First-principles data

Q: What does DFT-PBE give for Ho3Ta2B10 (C2/m)?
A: The E_f is -0.71 eV atom⁻¹.

Task: estimate the DFT-r2SCAN result for C2MnN2Pt (C2/m).
Answer: average volume per atom 12.2 Å³/atom